Sc2AsSe(11-20) in R-3m, rhombohedral (5.7 Å film) was studied in r2SCAN+SOC, where its workfunction equals 3.6 eV.
Within hybrid DFT (HSE06), Ta2Mn3Si(10-10) in P63/mmc, hexagonal (12.5 Å film) (remark: doubtful) is found to have a workfunction of 4.6 eV.
Within HSE12, FeRhPd(110) in P4/nmm, tetragonal (7.6 Å film) (remark: doubtful) is found to have a workfunction of 4.6 eV.
A sheet of PtTa2S6 in C2/m (2 layers) was studied in rev-vdW-DF2, where its workfunction equals 5.6 eV.
Within DFT (r2SCAN), Mg2Ru2Sn(100) in P4/mbm, tetragonal (9.9 Å film) is found to have a workfunction of 3.9 eV.
Within DFT (PBEsol), MoSi2-type Au2Al(100) (8.3 Å film) is found to have a workfunction of 4.6 eV.
Within DFT (PBEsol), CaAg3In(100) in I4mm, tetragonal (6.2 Å film) is found to have a workfunction of 3.5 eV.
Within HISS, Ti10Sn7(10-11) in P-31m, trigonal (8.7 Å film) is found to have a workfunction of 3.8 eV.
TiRh6Al5(010) in Cmmm, orthorhombic (19.0 Å film) was studied in hybrid DFT (HSE06), where its workfunction equals 5.0 eV.
MgLaIrGe2(100) in I-4m2, tetragonal (10.4 Å film) was studied in BEEF-vdW, where its workfunction equals 3.9 eV.
MnFeCoNi(11-20) in P3m1, trigonal (4.9 Å film) was studied in DFT (PBEsol) (remark: doubtful: the cells may differ in a second way, such as a distortion that only some of them made, so their differences needn't come from the stated change), where its workfunction equals 4.2 eV.
Within DFT (LDA), the (10-10) surface of CoIn8 in P-62m (13.5 Å film) is found to have a workfunction of 4.1 eV.
Within optB88-vdW, ZrAuIn(110) in F-43m, cubic (6.8 Å film) is found to have a workfunction of 4.4 eV.
Within hybrid DFT (HSE06), a (10-10) film of CrGe (about 12 Å thick) is found to have a workfunction of 4.5 eV.
Within GAM, BaSrAgBi(110) in F-43m, cubic (5.7 Å film) (remark: doubtful) is found to have a workfunction of 2.8 eV.
BaRhCu2(11-20) in R3m, rhombohedral (8.6 Å film) was studied in r2SCAN+SOC, where its workfunction equals 3.0 eV.
Within MS-B86bl, a sheet of Ta4WSe10 in Cm (1 layer) is found to have a workfunction of 5.2 eV.
Within DFT (r2SCAN), a (001)-cut slab of Sr2Pd (about 10 Å thick) is found to have a workfunction of 2.4 eV.
A (110)-cut slab of La3Ag2Zn (about 11 Å thick ({110} on the underlying cubic axes)) was studied in PBEsol+D3(BJ)-ATM, where its workfunction equals 2.9 eV.
TiV5W6(001) in Immm, orthorhombic (19.5 Å film) was studied in DFT (r2SCAN), where its workfunction equals 4.9 eV.
L12 UIr3(111) (11.6 Å film) was studied in hybrid DFT (HSE06), where its workfunction equals 4.3 eV.
A (010)-cut slab of Mg2CuNiGe2 (about 12 Å thick ({001} on the underlying tetragonal axes)) was studied in HSEsol, where its workfunction equals 3.8 eV.
Ag8Al(001) in I4/mmm, tetragonal (4.1 Å film) was studied in hybrid DFT (HSE06) (remark: doubtful), where its workfunction equals 4.2 eV.
Within DFT (LDA), a freestanding sheet of NbWS4 in Cm, monoclinic (1 layer) is found to have a workfunction of 6.2 eV.
Within hybrid DFT (HSE06), the (10-10) surface of WCo5 in P-62m (15.1 Å film) (remark: doubtful) is found to have a workfunction of 4.7 eV.
Within DFT (LDA), Cu7GaSi2(100) in I4/mmm, tetragonal (7.9 Å film) is found to have a workfunction of 4.9 eV.
Within DFT (r2SCAN), W7Co6(10-11) in R-3m, rhombohedral (4.1 Å film) is found to have a workfunction of 4.6 eV.
Pt3GeBi5(10-10) in P31m, trigonal (11.4 Å film) was studied in DFT (PBEsol), where its workfunction equals 4.3 eV.
Co3PdNi2(11-20) in P3m1, trigonal (7.6 Å film) was studied in r2SCAN+rVV10, where its workfunction equals 4.4 eV.
Within DFT (r2SCAN), Ti3InAl2(110) in P4/mmm, tetragonal (6.1 Å film) is found to have a workfunction of 4.2 eV.
The (010) surface of In2TeMoO8 in Cmmm (10.4 Å film) was studied in GAM (remark: doubtful), where its workfunction equals 5.4 eV.
A (100) film of CaNiCN (about 9 Å thick (on the ordered crystal's own axes)) was studied in DFT (r2SCAN), where its workfunction equals 2.9 eV.